Calculated properties

## brucite MgH2O2
SCAN results
effective mass of electrons: 0.45 m_0